First-principles data

crystal  space group  theory  result  measured
orthorhombic Fe4 Ni1  No. 69  PBEsol+DMFT at 600 K with a fixed double counting, paramagnetic  E_g (DMFT, paramagnetic) 0.0 eV; maximum DMFT instantaneous local moment √⟨m_z²⟩ 2.50 μ_B; largest PM-state long-lived site magnetic moment along one axis calculated with DMFT 2.08 μ_B  -
YNi4Ga6  P-6m2  r2SCAN+DMFT at 600 K with a fixed double counting, paramagnetic  E_g (DMFT, paramagnetic) 0.0 eV; DMFT mass renormalization 1.10  -
hexagonal pentatitanium trisilicide  No. 193  PBEsol+DMFT at 600 K with a fixed double counting, paramagnetic  E_g (DMFT, paramagnetic) 0.0 eV; DMFT mass renormalization 1.22; coefficient of the T-linear electronic heat capacity per formula unit in DMFT 12.9 mJ/(mol K²); maximum DMFT instantaneous local moment √⟨m_z²⟩ 1.64 μ_B; largest PM-state long-lived site magnetic moment along one axis calculated with DMFT 0.16 μ_B  band gap = 0 eV (metallic, no gap)
orthorhombic C2 Nb2 Zr1  No. 71  PBEsol+DMFT at 600 K with a fixed double counting, paramagnetic  E_g (DMFT, paramagnetic) 0.0 eV; DMFT mass renormalization 1.06; coefficient of the T-linear electronic heat capacity per formula unit in DMFT 3.8 mJ/(mol K²); instantaneous local moment from dynamical mean-field theory 1.674 μ_B; long-time local moment from DMFT 0.03 μ_B  -